compound & symmetry & functional & remark & result \\
\hline
D03 Fe3Si & - & r²SCAN & - & unscreened plasma energy of free electrons 6.29 eV; lowest plasmon 21.48 eV; sunlight absorbed by an opaque piece 40 %; daylight through a 10 nm film 15 %; mean interband ε2 from 800 to 2500 nm 10 \\
AgH4MoNSe4 & P1 & r2SCAN+rVV10 & - & mean Bader charge (Ag) 0.26 e; mean Bader charge (Mo) 1.27 e; mean Bader charge (N) -1.14 e; mean Bader charge (H) 0.48 e; mean Bader charge (Se) -0.58 e \\
Ag2GeS2Te & Imm2 & r2SCAN+rVV10 & - & bulk over shear modulus 4.54; longitudinal sound speed 3.69 km/s; transverse sound speed 1.52 km/s; mean sound speed 1.72 km/s; Debye temperature 176 K; minimum lattice thermal conductivity 0.44 W/(m K) \\
Ga3RhSc8 & P6_3mc & r²SCAN & - & interband ε2 (0.5 eV) 65; interband ε2 (0.75 eV) 39; interband ε2 (1 eV) 28; interband ε2 (1.25 eV) 36; interband ε2 (1.5 eV) 32; interband ε2 (2 eV) 20 \\
Al3Cl12Dy & P3_112 & HSE & 4f levels left out & calculated band gap 5.70 eV \\
ordered ScPt2Ga0.5Al0.5 & Amm2 & r²SCAN & - & interband ε2 (3 eV) 11; interband ε2 (5 eV) 10 \\
AgCa4InN2 & Amm2 & HSE & - & calculated band gap with spin-orbit coupling 0.00 eV \\
GaPd6Sc & Cmmm & r²SCAN & - & elastic constant (C11) 182 GPa; elastic constant (C12) 157 GPa; elastic constant (C13) 172 GPa; elastic constant (C22) 194 GPa; elastic constant (C23) 127 GPa; elastic constant (C33) 199 GPa \\